Calculated properties

Crystal & Space group & Theory & Result \\
\hline
Ca$_{2}$O$_{6}$SiTc & P2$_{1}$/c, no. 14 & HSE06 & theoretical min. direct gap 3.06 eV; mass density 4.86 g cm⁻³; energy relative to competing phases 130 meV/atom \\
ordered FrNdMg$_{0.5}$Cd$_{0.5}$Po$_{3}$ & P3m1, no. 156 & r²SCAN+rVV10 & ΔE$_{f}$ -1.08 eV/atom \\